Task: estimate the r²SCAN shifted to the HSE06 gap result for Be2 F8 Mg1 Sr1 (C2/m).
Answer: refractive index in the long-wavelength limit 1.37, electronic part of the relative permittivity (εel) 1.88, optical constant n at 589 nm 1.38, static electronic birefringence 0.012, 589 nm birefringence 0.013 and Vd 130